- rutile germanium oxide, interstitial F diffusion, +1 charge state: DFT (r2SCAN) (remark: this method missed its lab check) energy barrier to migration along [1 -1 0] 1.63 eV
- zinc blende boron arsenide, interstitial Li diffusion, +1 charge state: DFT (r2SCAN) (remark: this method missed its lab check) migration energy for three-dimensional diffusion 1.39 eV
- wurtzite aluminum nitride, interstitial Mg diffusion, +2 charge state: hybrid DFT (HSE06) (remark: this method missed its lab check) E<sub>mig</sub> (within the (0 0 1) plane) 1.84 eV
- bixbyite indium sesquioxide, interstitial As diffusion, +5 charge state: DFT (r2SCAN) (remark: r2SCAN's barrier changed by -0.31 eV from the smaller supercell to the larger, so it may not be converged in the cell's size; In r2SCAN a form with the displaced host atom further from the guest, or the host further rearranged, lies up to 0.2 eV below the lowest compact form) migration barrier in all three dimensions 1.33 eV
- Si (Fd-3m), Te migration by the vacancy mechanism, diamond-cubic, on Si's site, paired with a vacancy of Si, charge 0, unpaired electrons: 2: hybrid DFT (HSE06) (remark: If the spin changes on the way, to 0 unpaired electrons, the barrier in r2SCAN could be as low as 1.95 eV; If the spin changes on the way, to 0 unpaired electrons, the barrier in HSE06 could be as low as 1.97 eV) migration barrier in all three dimensions 2.17 eV, max. E<sub>TS</sub> over solute jumps 0.61 eV
- diamond-cubic germanium, interstitial Mg diffusion, +2 charge state: RPA+ on HSE06's orbitals migration energy for three-dimensional diffusion 0.77 eV
- fcc copper, migration of the Si<sub>Cu</sub>–Va<sub>Cu</sub> pair: DFT (r2SCAN) migration barrier in all three dimensions 0.76 eV, max. E<sub>TS</sub> over solute jumps 0.76 eV, diffusion activation energy Q 1.78 eV, energy of vacancy formation 1.18 eV, vacancy–solute binding energy (positive values indicate attraction) 0.16 eV; vs measured: Cu (Fm-3m): activation energy of diffusion = 40 kcal/mol (for Si, sectioning and analysis)
- ZnSe (F-43m), Sc migration by the vacancy mechanism, zinc-blende, on Zn's site, paired with a vacancy of Zn, charge -1: hybrid DFT (HSE06) migration barrier in all three dimensions 1.34 eV, max. E<sub>TS</sub> over solute jumps 0.50 eV